Computed values

BaCdPF (space group P4/nmm, #129), +4.5% biaxial strain in (001), no Poisson relaxation | DFT (LDA) | energy relative to the unstrained cell: 34.94 meV/atom | mean in-plane stress, positive in tension: 5.570 GPa
MoSSe, two-dimensional crystal, +1% in-plane uniaxial strain perpendicular to the shortest lattice vector | Stillinger-Weber (force field) | energy relative to the unstrained cell: 0.887 meV/atom | uniaxial stress, positive in tension: 0.951 N/m